amorphous InGaZnO4 (a-InGaZnO4), O atom (neighbours In at 2.05 Å (which has 6 O), In at 2.12 Å (5 O), In at 2.13 Å (6 O)), quenched, defect-free, sample ID 6, 1 eV broadening applied, energy calibrant: measured ZnO peak / LAK with a full core hole on r2SCAN geometries (remark: such values missed their lab check; a learned potential made the glass) / onset of the O K-edge absorption (where the cross-section reaches 0.25 Mb) 531.26 eV / centroid of the O K-edge absorption (over 528 to 548 eV) 538.34 eV / peak energy of the O K-edge absorption (1st of 4 peaks) 532.6 eV / peak energy of the O K-edge absorption (2nd of 4 peaks) 534.7 eV / peak energy of the O K-edge absorption (3rd of 4 peaks) 538.4 eV / peak energy of the O K-edge absorption (4th of 4 peaks) 546.7 eV
originally adsorbate-free β-Si3N4(10-10) with 6.0 × 10¹⁴ N atoms/cm² each replaced by 3 F, A = 1.32 nm² per surface cell / RPBE//r2SCAN+rVV10 (remark: a rebuilt layer, which a real surface needn't reach) / shift of the vacuum level from the unmodified surface (against the potential deep in the slab) 0.83 eV